Simulation summary

1. MgSn(BO3)2 (space group R-3), Mg vacancy: r2SCAN with HSE06 band edges (remark: further charges may be stable) number of unpaired spins in charge state -1 1, number of unpaired spins in charge state -2 0.00
2. BaSiO3 (space group R-3m), Al-on-Si substitution, site 6c at 0 0 0.38: r2SCAN with HSE06 band edges (remark: further charges may be stable; Its formation energy is below zero at every Fermi level, so either the crystal takes up this defect in bulk, or a competing phase that would limit it isn't listed) (1-/0) thermodynamic transition level above the valence band edge 0.98 eV, (1-/0) thermodynamic transition level below the conduction band edge 4.33 eV
3. Ba2CaTe3 (space group P-3m1), Eu on Ca's site: r2SCAN+rVV10 with HSE06 band edges luminescence band width at 300 K for capture of an electron by the defect with charge +1 0.21 eV
4. In2Zn3Se6 (space group R3), missing In atom, site 3a at 0 0 0.5: r2SCAN+rVV10 with HSE06 band edges (remark: further charges may be stable) (1+/2+) thermodynamic transition level above the valence band edge 0.35 eV, (1+/2+) thermodynamic transition level below the conduction band edge 1.53 eV, (0/1+) thermodynamic transition level above the valence band edge 0.51 eV, (0/1+) thermodynamic transition level below the conduction band edge 1.38 eV, (1-/0) thermodynamic transition level above the valence band edge 0.52 eV, (1-/0) thermodynamic transition level below the conduction band edge 1.37 eV
5. Ba2CaAl2As4 (space group C2/m), Mg on Al's site: r2SCAN+rVV10 with HSE06 band edges number of unpaired spins in charge state 0 1, number of unpaired spins in charge state -1 0.00
6. cubic Y2O3 (space group Ia-3), Ca on Y's site: PBE0 (1-/0) thermodynamic transition level above the valence band edge 0.98 eV
7. AlMg2CuSe4 (space group I-42m), N-on-Se substitution: r2SCAN with HSE06 band edges (remark: further charges may be stable) (1-/0) thermodynamic transition level above the valence band edge 0.74 eV, (1-/0) thermodynamic transition level below the conduction band edge 1.97 eV
8. Ca4SrP8 (space group C2/m), missing Sr atom, in the growth that favours it most: r2SCAN with HSE06 band edges ΔHf (EF = E_VBM + Eg/2) 2.14 eV
9. Ga2Na8O7 (space group P2_1/c), O self-interstitial, in the growth that favours it most: r2SCAN with HSE06 band edges ΔHf (EF = E_VBM + Eg/2) 1.26 eV
10. GdBi2O4I (space group P4/mmm), (001) surface, ending in half a plane of I over Bi: DFT (r2SCAN) γ_surf 0.27 J m-2
11. polar orthorhombic HfO2, Mg interstitial migration, 2+ charge state: hybrid DFT (HSE06) ΔEm ([0 0 1] direction) 2.41 eV
12. ZnGaInO4 (space group P2/m), complex formed by a missing Zn atom and an Al-on-Ga substitution, an ordered alloy: DFT (r2SCAN) (remark: the host may rearrange around Al_Ga–v_Zn(+1); a lower state of Al_Ga–v_Zn(+1) may be missing; Al_Ga–v_Zn can rearrange into a lower defect) (2-/1+) thermodynamic transition level above the valence band edge 0.21 eV
13. Al2Se3 (space group Cc), Si-on-Al substitution, site 4a at 0 0.08 0, in the growth that favours it most: r2SCAN+rVV10 with HSE06 band edges formation energy (charge +1, Fermi level at VBM) -0.58 eV, formation energy (charge 0, Fermi level at VBM) 1.56 eV, formation energy (charge -1, Fermi level at VBM) 3.34 eV, formation energy (charge -2, Fermi level at VBM) 6.52 eV, formation energy (charge -3, Fermi level at VBM) 9.88 eV
14. Fe3MnHf2 (10-11) surface (space group R-3m), outermost layer Hf, subsurface Fe and, on the other side, outermost layer MnFe2, subsurface Hf: DFT (r2SCAN) mean surface energy γ 2.45 J m-2, isotropic part of the mean tensile surface stress 0.4 N/m
15. Si2Se3S (100) surface (space group Cm), outermost layer Se, subsurface S and, on the other side, outermost layer 2 Se, subsurface 2 Si: r2SCAN+rVV10 mean surface energy γ 0.12 J m-2, isotropic part of the mean tensile surface stress 0.1 N/m
16. rhombohedral BiI3 (space group R-3): r2SCAN+rVV10 with HSE06 band edges p-type pinning level above the valence band edge 0.58 eV, n-type doping limit (E_CBM − EF) 0.70 eV